Simulation summary

PBEsol on HSE06 geometries run on monoclinic zirconium dioxide (P2_1/c), vacancy-Ti pair (VO–TiZr), charge -1, spin 1/2, on the O site with 3 Zr at a mean 2.09 Å, about C1 symmetry, nucleus: Zr with 6 O at 2.04 to 2.29 Å, 3.85 Å from the atom with the most spin (remark: hardly checked against measurements for such a metal; the isotropic part is numerically unsure by about 3 MHz; the isotropic part lacks core polarization) finished: isotropic ⁹¹Zr hyperfine coupling a = 21.3 MHz